Simulation summary

Compound; Space group; Functional; Result
BaAu2SiS4; I222, #23; r²SCAN+rVV10; "nearest-neighbour bond length d(Si–S) 2.15 angstrom; nearest-neighbour bond length d(Au–S) 2.34 angstrom; nearest-neighbour bond length d(Ba–S) 3.25 angstrom"
Ca2TaWO6; R3; r²SCAN+U; Curie–Weiss θ -157 K